Computed values

Os2MnV2 (I4mm) by DFT-LDA (remark: doubtful: it includes the strain energy of another functional's geometry) → alloy formation enthalpy from the I4/mmm parent compounds V2Mn3 and V2Os3 -43.46 meV per atom